Compound	Case	Theory	Remark	Nuclear quadrupole coupling constant C_Q of ¹⁷O [MHz]
low-density amorphous InGaZnO<sub>4</sub> (4.75 g/cm³)	O atom (bonded to 2 In and 1 Ga; 3.02 Å from the defect) at interstitial H (charge -1; as H on metal; nearest metals Zn at 1.7 Å, In at 2.1 Å, Zn at 2.9 Å, In at 2.9 Å and Ga at 3.3 Å)	HSE06 on r2SCAN geometries	such values missed their lab check; a learned potential made the glass; usually not the lowest form at this charge	5.62